Within one-shot HSE06 on r²SCAN+rVV10 orbitals and geometries, a free-standing (111) film of 5 cation layers cut from monoclinic (P21/c) Hf0.5Zr0.5O2 (Hf and Zr in alternate planes, with 1 × (3 O replaced by 2 N) on each face per 49 Å² cell) (remark: not checked against measurements) is found to have a shift in bulk-based ionization potential from the bare-slab value (averaged over both surfaces) of -0.64 eV.